gas-phase dissociative electron attachment e⁻ + 4-CF3C6H4NH2 → C7H5F3N⁻ (SMILES [NH]c1ccc(C(F)(F)F)cc1) + H, parent molecule: 4-(trifluoromethyl)aniline
functional: B2GP-PLYP-D3(BJ)//ωB97X-D3(BJ)
remark: not checked against measurements
minimum energy thermochemically required for the reaction at 0 K: 1.70 eV

Al-terminated L12 Al3Sc(100) with a flat, clean surface, primitive surface cell
functional: r2SCAN + Boltzmann transport
remark: this method missed its lab check on pure metals
diffuse scattering fraction 1 - p (0 for specular scattering): 0.013
resistivity increase due to surface scattering times film thickness, per surface, for thick films: 0.36 μΩ cm nm
unrelaxed 1 − p, with p the Fuchs specularity parameter (0 for specular reflection): 0.020
slope of film resistivity versus inverse thickness per surface, thick-film limit, if surface scattering were fully diffuse: 26.80 μΩ cm nm

alpha-quartz silica (P3221, trigonal), interstitial H atom neighboring an O-site vacancy, in the q = -1 charge state
functional: r²SCAN
remark: such values missed their lab check; the frozen core may make Si's shifts 10 to 20% too large
initial-state Si 2p BE shift vs. pristine bulk (one atom, 1.1 Å from defect center): -2.01 eV
initial-state Si 2p BE shift vs. pristine bulk (one atom, 2.1 Å from defect center): -1.71 eV
initial-state Si 2p BE shift vs. pristine bulk (one atom, 3.1 Å from defect center): -1.10 eV
initial-state Si 2p BE shift vs. pristine bulk (one atom, 3.2 Å from defect center): -0.74 eV
initial-state Si 2p BE shift vs. pristine bulk (one atom, 3.5 Å from defect center): -0.61 eV
initial-state Si 2p BE shift vs. pristine bulk (one atom, 4.1 Å from defect center): -1.15 eV

gaseous Sr(OH)2, name: dihydroxostrontium
functional: PBE0-D3(BJ)//ωB97X-D3(BJ)
remark: not checked against measurements
first vertical ionization energy: 8.81 eV
adiabatic ionization energy: 8.20 eV
vertical first electron affinity: 0.37 eV
EA_ad: 0.48 eV
negative-ion vertical detachment energy: 0.58 eV

ligand-exchange equilibrium [SiO(OH)3]⁻ + C7H6O3 ⇌ [Si(C7H4O3)(OH)3]⁻ + H2O in water, ligand, in any protonation state: salicylate
functional: PBE0-D3(BJ)/SMD//B3LYP-D4 with 12 explicit outer waters
remark: not checked against measurements, and ωB97M-V/SMD's mean absolute error on binding constants is 1.8 log units
base-10 logarithm of the equilibrium constant at 25 °C: -0.1

dissociation of Al(N(CH3)2)Cl2* into Al(N(CH3)2)Cl* and Cl* on Al-terminated γ-TiAl(110)
functional: r2SCAN+rVV10//rev-vdW-DF2
remark: the same calculation in rev-vdW-DF2 missed its lab check; the slab's lower magnetic state isn't used
Ea from the adsorbed reactant: 0.32 eV
ETS − E(gas-phase reactant): -2.29 eV

H3O⁺-assisted hydrolysis of SiF3–OSiH3 (a cluster mimicking SiO2) at the Si–O bond in water, with 3 extra explicit water molecules and 1 M etchant, via an associative route
functional: ωB97M-V/SMD//B3LYP-D4
remark: this method missed its lab check; probably too high, as the hydronium must stay beside the bond
Gibbs free energy of the reactant complex relative to the separated reactants at 25 °C: 34.6 kJ/mol
relative Gibbs energy of TS1 (Si-O bond forming and H transfer, 25 °C, separated reactants taken as zero): 56.7 kJ/mol
ΔG(INT1, adduct) at 25 °C relative to separated reactants: 49.6 kJ/mol
G_rel of the 2nd TS (H transfer, 25 °C, reference: reactants at infinite separation): 67.0 kJ/mol
relative Gibbs energy of the adduct INT2 (25 °C, separated reactants as zero): 59.3 kJ/mol
ΔG(separated reactants → H-transfer TS3) at 25 °C: 60.9 kJ/mol

a-InGaZnO4 cooled at a rate of 3 × 10¹² K/s, O atom (bonded to 2 Ga and 1 Zn; to 3 Ga and 1 Zn without the defect; 3.09 Å from the defect) at an O vacancy holding two H (charge +2; as one H on metal and a hydroxyl; the missing O was bonded to 2 In and 1 Ga; nearest metals Ga at 1.9 Å, In at 2.0 Å, In at 2.3 Å, Ga at 3.3 Å and Zn at 3.6 Å)
functional: r²SCAN
remark: not checked against measurements; a learned potential made the glass; without the cell's charged background, about 0.2 eV higher per unit of positive charge; with the core hole its sign may differ
O 1s XPS binding energy shift (initial-state approximation) referenced to the mean of all O sites in the defect-free film: 0.49 eV
initial-state O 1s core-level shift (CLS) from the same atom's binding energy in the pristine structure: -0.07 eV

free pair of neutral titanium and indium atoms, spin treatment: unrestricted, state: lowest found
functional: scalar-relativistic LDA
remark: unlike r2SCAN's
number of spin-up minus spin-down electrons with the atoms 0.6 Å apart: 1
number of spin-up minus spin-down electrons with the atoms 1.5 Å apart: 3
number of spin-up minus spin-down electrons with the atoms 1.8 Å apart: 1

Si–O bond cleavage in Si(OH)F2-OSiH3 (a cluster model of SiO2) by F⁻ in aqueous solution, with 3 extra explicit water molecules and 1 M etchant, via an associative route
functional: r2SCAN-D4/SMD//B3LYP-D4
remark: this method missed its lab check; the change with temperature is unreliable
log10 of the Eyring rate constant per bond (s⁻¹) at 80 °C and 1 M etchant: 3.8

CoH(PF3)4 adsorbed on (100)-oriented CoSi with Co/Si termination after predeposition of 15.4 Si atoms/nm², A = 1.56 nm²
functional: r2SCAN+rVV10//rev-vdW-DF2
remark: the same calculation in rev-vdW-DF2 missed its lab check on clean surfaces; the layer is metastable; the slab's lower magnetic state isn't used
E_ads (negative if bound): -0.70 eV
weakening of adsorption relative to the clean surface (positive if weaker): 0.13 eV

Co-doped, O-deficient tetragonal Hf0.5Zr0.5O2 (P42/nmc) with Co on 9.38% of cation sites and compensating vacancies on 4.69% of O sites, 0 GPa, Zr15Hf14Co3O61 quasirandom supercell, single configuration
functional: r2SCAN+rVV10
Bader charge of Co (average): 1.36 e
Bader charge of Hf (average): 2.73 e
Bader charge of Zr (average): 2.69 e
Bader charge of O (average): -1.35 e

amorphous In-Ga-Zn oxide (In:Ga:Zn = 2:1:1), O atom (bonded to 4 In; 2.91 Å from the defect) at an O vacancy holding one H (charge -1; as H on metal; the missing O was bonded to 3 In and 1 Zn; nearest metals Zn at 1.8 Å, In at 2.2 Å, In at 2.7 Å, In at 2.8 Å and In at 3.4 Å)
functional: r²SCAN
remark: not checked against measurements; a learned potential made the glass; it may ionize in a larger cell; metals trap two of the electrons, and in HSE06 such forms are almost never as stable as charge +1; without the cell's charged background, about 0.2 eV higher per unit of positive charge; with the core hole its sign may differ
O 1s XPS binding energy shift (initial-state approximation) referenced to the mean of all O sites in the defect-free film: 0.95 eV
initial-state O 1s core-level shift (CLS) from the same atom's binding energy in the pristine structure: 0.20 eV

amorphous Si36N22C28H54 (SiCN:H, [H] = 39 at.%), reaction Si-N + CH3OH → Si-OCH3 + H-N of one molecule with one Si-N bond, for one 1.76 Å Si–N linkage taken as typical, its attacked Si having 4 bonds to N and its outgoing N having 1 to H and 2 to Si, at 112° and 113° to the linkage
functional: PBE0-D3(BJ) on r2SCAN+rVV10 geometries
remark: the glass is a bond-switching model
calculated Eg(Γ) before the molecule arrives: 5.46 eV
calculated zone-centre energy gap of the cell before the neighbouring molecule reacts: 5.49 eV
calculated Γ-point band gap of the product supercell: 5.43 eV

amorphous In-Ga-Zn oxide (In:Ga:Zn = 2:1:2), O atom (neighbours Ga at 1.91 Å (which has 4 O), Zn at 2.00 Å (4 O), Zn at 2.08 Å (4 O), In at 2.31 Å (5 O); 2.37 Å from the defect) at interstitial H (charge 0; as H on metal; nearest metals Zn at 1.7 Å, Zn at 2.0 Å, In at 3.1 Å, Ga at 3.1 Å and Zn at 3.3 Å)
functional: HSE06 on r2SCAN geometries
remark: a learned potential made the glass; the structure isn't a minimum in HSE06; this form is never the stable one in HSE06
spin-up minus spin-down s-electron count in the atomic PAW sphere: 0.007 electrons
p-electron spin moment of the atom within its PAW sphere: 0.149 electrons

free pair of neutral helium and rubidium atoms, zero of energy at infinitely separated atoms, lowest electronic state obtained
functional: scalar-relativistic r2SCAN
remark: not checked against measurements
two-body interaction energy at 2.2 Å separation: 0.478 eV
two-body interaction energy at 2.4 Å separation: 0.280 eV
two-body interaction energy at 2.6 Å separation: 0.182 eV
two-body interaction energy at 2.8 Å separation: 0.130 eV
two-body interaction energy at 3 Å separation: 0.099 eV
two-body interaction energy at 3.25 Å separation: 0.074 eV

gaseous [GaH2(OiPr)]2
functional: PBE0-D3(BJ)
permanent dipole moment: 0.01 D
E(HOMO): -7.48 eV
calculated HOMO-LUMO energy gap: 7.22 eV
E_ZPE: 594.9 kJ/mol
S°(298 K): 506 J/(mol K)
harmonic frequency of the strongest IR band: 1988 cm^-1

V_O near the a-Al2O3/a-InGa3Zn2O8 interface, interface 1, depth 3.2 Å into a-Al2O3, 4 aluminum neighbors
functional: HSE
remark: one site in one model
total spin magnetic moment (q = +2): 0.00 Bohr magnetons
d_min(Al–Al) across the vacancy, q = +2: 3.25 Å

surface reaction HCOOH_ads → HCO_ads + OH_ads over Ni(111)
functional: rev-vdW-DF2
remark: not checked against measurements
ΔEr (each adsorbed species calculated separately): -0.20 eV

gallium oxide (Ga2O3) (C2/m, monoclinic), beta gallium oxide type, a longest, b shortest, beta = 104 deg, shear loading on (100) parallel to [011], all other strains free to relax
functional: r²SCAN
shear stress (true) at 21% applied shear strain: 17.5 GPa
shear stress (true) at 21.9% applied shear strain: 17.7 GPa
shear stress (true) at 22.3% applied shear strain: 17.7 GPa

gas-phase reaction Si(CH3)3(NHSi(CH3)3) + cyclo[NHSiH2NHSiH2] → Si(CH3)3(cyclo[NSiH2NHSiH2]) + Si(CH3)3(NH2), second reactant: a molecular model of a silazane ring of two Si; surface modeled: silicon nitride
functional: ωB97X-D3(BJ)
reacting Si-N bond length in reactant 1: 1.73 Å
Si–N Mayer bond order in the first reactant (reacting bond): 1.08
Hirshfeld partial charge on Si at the reaction center of the first reactant: 0.42 e

N on O's site in amorphous In-Zn oxide (In:Zn = 1:5), charge -1, as a nitride ion, with N bonded to Zn at 1.89 Å, Zn at 1.90 Å, Zn at 1.91 Å, Zn at 1.92 Å
functional: r²SCAN
remark: a learned potential made the glass
maximum harmonic wavenumber ν̃_max of the defect atoms, host held fixed: 686 cm^-1
AIM charge q(N) of that atom: -1.50 e

surface reaction Me-amd(ads) + HCOOH(ads) → HMe-amd(ads) + HCOO(ads) on Ru(0001), HMe-amd: N,N'-dimethylacetamidine, Me-amd: N,N'-dimethylacetamidinate
functional: optB88-vdW//rev-vdW-DF2
remark: the same calculation in rev-vdW-DF2 missed its lab check
E_act vs. separately adsorbed reactants: 0.26 eV

pre-addition complex of WOCl4 with CH3OH en route to W(CH3O)(OH)Cl4 in the gas phase, multiplicity: singlet
functional: r2SCAN-D4//ωB97X-D3(BJ)
remark: not checked against measurements
enthalpy change from the free reactants at 298 K: -69.4 kJ/mol